Simulation summary

r2SCAN meta-GGA run on W at a Σ = 13 (510)[001] symmetric tilt GB in body-centred cubic Mo, 1 solute atom per 0.76 nm² (remark: not checked against measurements) finished: solute energy at the most stable free-surface site on either side of the fracture, relative to substitutional solution in bulk Mo (negative = segregates) = 0.00 eV